[Zr(C₆H₅O₇)(H₂O)₅]⁺ in aqueous solution, square antiprismatic, singlet, ligand bound by 1 alcohol O and 2 carboxyl O, protonated at carboxyl O; ligand, in any protonation state: citrate
functional: B3LYP-D4/C-PCM with no outer waters
bond length between Zr and the ligand's alcohol O: 2.009 Å
minimum Zr–O_carboxyl bond distance: 2.153 Å
maximum bond length d(Zr–O) to the ligand's carboxyl oxygen: 2.161 Å
shortest Zr–OH2 bond length: 2.280 Å
max. zirconium–water bond length r(Zr–Ow): 2.361 Å